When H on C's site in 3C-SiC (F-43m) (charge +1, H relaxed off the site, like an interstitial beside a vacancy) is calculated with PBEsol (remark: from a small supercell, whose images affect the defect strongly), the minimum principal value of the onsite force-constant tensor Φii of the hydrogen atom is 2.4 eV/Å², the intermediate principal value of the onsite force-constant tensor Φii of the hydrogen atom is 2.9 eV/Å² and the largest eigenvalue of the on-site force-constant matrix of H is 8.1 eV/Å².